First-principles data

Task: estimate the HSE12 result for Co2Ag3Cu3 (C2/m).
Answer: net spin moment 0.49 μ_B/atom

Q: What does HSE06 hybrid DFT give for the (11-20) surface of RbNiBr3 (P63/mmc) (7.2 Å film) (remark: not the ground state)?
A: The net spin moment is 0.40 μ_B/atom.

Q: What does r2SCAN meta-GGA give for the (100) surface of MoCr3Rh4 (I4/mmm) (5.6 Å film) (remark: not the ground state; doubtful)?
A: The net spin moment is 1.14 μ_B/atom.

Task: estimate the DFT (PBEsol) result for Fe4Pt5Ni (P4/mmm).
Answer: net spin moment 1.37 μ_B/atom

Q: What does WC give for Fe5CoAl6 (Cmmm)?
A: The net spin moment is 0.27 μ_B/atom.

Q: What does BEEF-vdW give for a (0 0 1) slab of Mo2VO6 (P4_2/mnm) (16.6 Å film) (remark: doubtful: the cell's symmetry or starting geometry may have kept it from a lower structure)?
A: The net spin moment is 0.16 μ_B/atom.

Task: estimate the HSE12 result for the (100) surface of BaFeRhAs2 (I-4m2) (7.9 Å film).
Answer: net spin moment 0.54 μ_B/atom

Q: What does DFT (PBEsol) give for a (1 0 0) slab of Mn2Sn3O8 (C2/m) (10.0 Å film)?
A: The net spin moment is 0.77 μ_B/atom.

Q: What does HSE12s give for Co4Fe3Ni (P-4m2)?
A: The net spin moment is 2.18 μ_B/atom.

Task: estimate the HSE06 hybrid DFT result for an ultrathin sheet of CoSb2F12 (P-1) (2 layers).
Answer: net spin moment 0.20 μ_B/atom

Task: estimate the HISS result for Gd2Si2O7 (P21/c).
Answer: net spin moment 1.27 μ_B/atom

Q: What does DFT (PBEsol) give for TmCo2Ge2 (I4/mmm)?
A: The net spin moment is 0.27 μ_B/atom.

Q: What does r2SCAN meta-GGA give for CrCo8 (I4/mmm) (remark: doubtful: the cells may be in different spin or electronic states, so their differences needn't come from the stated change)?
A: The net spin moment is 1.85 μ_B/atom.

Q: What does rev-vdW-DF2 give for TaVCdBr6 (Cm)?
A: The net spin moment is 0.05 μ_B/atom.

Q: What does DFT (PBEsol) give for a (1 0 0) slab of Co2PtNi (I4/mmm) (3.6 Å film)?
A: The net spin moment is 1.27 μ_B/atom.

Task: estimate the DFT-LDA result for the (001) surface of CsVSe2 (C2/c) (10.6 Å film).
Answer: net spin moment 0.38 μ_B/atom

Q: What does r2SCAN meta-GGA give for PtCo2RuAl4 (I4/mmm)?
A: The net spin moment is 0.04 μ_B/atom.

Task: estimate the r2SCAN meta-GGA result for a (10-10)-cut slab of GdPdSb (about 8 Å thick, with Ni for the outermost Pd).
Answer: net spin moment 2.34 μ_B/atom

Q: What does DFT (PBEsol) give for the (110) surface of DyAg2In (Fm-3m) (4.9 Å film)?
A: The net spin moment is 1.15 μ_B/atom.

Task: estimate the DFT (PBEsol) result for MnFeCo3Pd3 (C2/m).
Answer: net spin moment 1.55 μ_B/atom

Task: estimate the HSE06 hybrid DFT result for a (1 0 0) slab of Rh4CoNi5 (C2/m) (19.1 Å film) (remark: doubtful: the run may have ended in a false, metastable or unconverged electronic or spin state).
Answer: net spin moment 1.16 μ_B/atom

Task: estimate the HISS result for TiIr2RhAl4 (R-3m) (remark: not the ground state).
Answer: net spin moment 0.21 μ_B/atom

Q: What does r2SCAN meta-GGA give for FeCo3B4 (Cm)?
A: The net spin moment is 0.16 μ_B/atom.

Q: What does HISS give for the (10-10) surface of Mo2CrRuN4 (P-3m1) (9.7 Å film)?
A: The net spin moment is 0.39 μ_B/atom.